* TiMo3Se2Te6 (space group P3m1), -1% uniaxial strain along [1-100]: rVV10 (remark: without LO-TO splitting) maximum zone-center phonon frequency (no LO-TO splitting) 300 cm⁻¹
* Au4AgIn (space group C2/m), -1.6% uniaxial strain along [001]: SCAN density of states within about 0.2 eV of the Fermi energy 0.288 states/eV per atom
* Ba2Sb2Se5 (space group P21/c): r2SCAN direction-averaged hole mass m_h (harmonic mean) 0.635 m_0
* LaCuGa2Al4 (space group P4/mmm), on the lattice of LaAuGa2Al4: PBEsol density of states within about 0.2 eV of the Fermi energy 0.278 states/eV per atom
* ZrTiSi (space group Fmmm): SOGGA cell volume per atom 17 Å³ per atom
* Cd6SeTe5 (space group P-4m2): r2SCAN lowest zone-center optical phonon frequency (negative if imaginary) 26.83 cm⁻¹
* lead niobate (space group C2/m), +3% biaxial strain in the (001) plane: AM05 lowest zone-center optical phonon frequency (negative if imaginary) 58.72 cm⁻¹
* CsRbNa2Se2 (space group P4mm): PBEsol cell volume per atom 32 Å³ per atom
* IrAgCu3 (space group Cm): PBEsol density of states within about 0.4 eV of the Fermi energy 0.541 states/eV per atom, highest Gamma-point phonon wavenumber of the calculated cell 264.0 cm⁻¹
* ordered Cs0.2Rb0.8F (space group C2/m): r2SCAN cell volume per atom 23 Å³ per atom
* SrGaAlTe4 (space group P4/nbm): HSE06 theoretical direct gap E_g,dir 1.655 eV
* sphalerite zinc monoselenide, +3% uniaxial strain along [110]: r2SCAN theoretical direct gap E_g,dir 1.741 eV; vs experimental value: unstrained ZnSe (sphalerite, F-43m): band gap = 2.58 eV (at Γ)
* In3GaSe3S (space group Cm), +1% uniaxial strain along [001]: r²SCAN+D3(BJ) (remark: without LO-TO splitting) maximum zone-center phonon frequency (no LO-TO splitting) 286 cm⁻¹
* Cs2MgC2O6 (space group R-3m): HSE06 calculated density 3.671 g/cc, mean nearest-neighbour distance 1.665 Å, length of lattice vector a 5.226 Å, c lattice constant 23.53 Å, avg. NN distance at the Cs site (16 neighbors) 3.448 Å
* Be3Hg3S4Se2 (space group P3m1): PBEsol cell volume per atom 20 Å³ per atom
* gallium orthovanadate (space group I-4), at 6 GPa: PET-MAD-S 1.6 (machine-learned potential) lowest zone-center optical phonon frequency (negative if imaginary) 158.9 cm⁻¹